the aqueous cleavage of the Si-N bond of Si(NH2)2F-N(SiH3)2 (a cluster model of silicon nitride) by water (helped by H3PO4), 3 further explicit waters, etchant at 1 mol/L, associative path / ωB97M-V/SMD//B3LYP-D4 (remark: this method missed its lab check) / electronic energy of the sixth intermediate relative to the separated reactants (adduct) -149.2 kJ/mol / electronic energy of the seventh transition state relative to the separated reactants (Si-N breaks) -121.8 kJ/mol / ΔEel(separated reactants → product complex) -169.0 kJ/mol
aqueous cleavage of the Si-N bond of Si(NH2)2(OH)-NHSiH3 (a cluster model of silicon nitride) by water (helped by acetic acid), 3 additional explicit H₂O, etchant at 1 mol L⁻¹, associative reaction path / ωB97M-V/SMD//B3LYP-D4 (remark: this method missed its lab check) / electronic energy of the sixth intermediate relative to the separated reactants (adduct) -132.3 kJ/mol / electronic energy of the seventh transition state relative to the separated reactants (Si-N breaks) -110.1 kJ/mol / ΔEel(separated reactants → product complex) -162.0 kJ/mol
aqueous Si–N bond cleavage in Si(NH2)2F-NHSiH3 (Si3N4 cluster model) by H2O with the assistance of H2SO4, explicit solvation by 3 extra waters, 1 molar etchant in preassociated form, associative channel / ωB97M-V/SMD//B3LYP-D4 (remark: this method missed its lab check) / electronic energy of the sixth intermediate relative to the separated reactants (adduct) -134.3 kJ/mol / electronic energy of the seventh transition state relative to the separated reactants (Si-O forms) -123.7 kJ/mol / electronic energy of the seventh intermediate relative to the separated reactants (adduct) -180.8 kJ/mol / electronic energy of the eighth transition state relative to the separated reactants (H transfer) -183.1 kJ/mol / electronic energy of the eighth intermediate relative to the separated reactants (adduct) -190.9 kJ/mol / electronic energy of the ninth transition state relative to the separated reactants (Si-N breaks) -160.8 kJ/mol
the aqueous cleavage of the Si-N bond of Si(NH2)2F-NHSiH3 (a cluster model of silicon nitride) by water (helped by HF), 3 further explicit waters, etchant at 1 mol/L, associative path / ωB97M-V/SMD//B3LYP-D4 (remark: this method missed its lab check) / electronic energy of the sixth intermediate relative to the separated reactants (adduct) -154.6 kJ/mol / electronic energy of the seventh transition state relative to the separated reactants (Si-N breaks) -131.5 kJ/mol / ΔEel(separated reactants → product complex) -161.2 kJ/mol
H2PO4⁻-assisted hydrolysis of the Si–N bond in Si(NH2)2F-NHSiH3 (a silicon nitride cluster model) in aqueous solution, 3 additional explicit H₂O, etchant at 1 mol L⁻¹, associative reaction path / ωB97M-V/SMD//B3LYP-D4 (remark: this method missed its lab check) / electronic energy of the sixth intermediate relative to the separated reactants (adduct) -112.1 kJ/mol / electronic energy of the seventh transition state relative to the separated reactants (H transfer) -110.5 kJ/mol / electronic energy of the seventh intermediate relative to the separated reactants (adduct) -136.5 kJ/mol / electronic energy of the eighth transition state relative to the separated reactants (Si-N breaks) -102.2 kJ/mol / ΔEel(separated reactants → product complex) -134.6 kJ/mol
acid hydrolysis of the Si–N bond in the silicon nitride cluster model Si(NH2)3-NHSiH3 by H3O⁺ in aqueous solution, 3 additional explicit H₂O, etchant at 1 mol L⁻¹, associative reaction path / ωB97M-V/SMD//B3LYP-D4 (remark: this method missed its lab check) / electronic energy of the sixth intermediate relative to the separated reactants (adduct) -157.0 kJ/mol / electronic energy of the seventh transition state relative to the separated reactants (Si-N breaks) -144.0 kJ/mol / ΔEel(separated reactants → product complex) -198.4 kJ/mol
H2PO4⁻-assisted hydrolysis of the Si–N bond in Si(NH2)2(OH)-NHSiH3 (a silicon nitride cluster model) in aqueous solution, 3 additional explicit H₂O, etchant at 1 mol L⁻¹, associative reaction path / ωB97M-V/SMD//B3LYP-D4 (remark: this method missed its lab check) / electronic energy of the sixth intermediate relative to the separated reactants (adduct) -85.8 kJ/mol / electronic energy of the seventh transition state relative to the separated reactants (H transfer) -65.4 kJ/mol / electronic energy of the seventh intermediate relative to the separated reactants (adduct) -92.9 kJ/mol / electronic energy of the eighth transition state relative to the separated reactants (Si-N breaks) -72.6 kJ/mol / ΔEel(separated reactants → product complex) -134.3 kJ/mol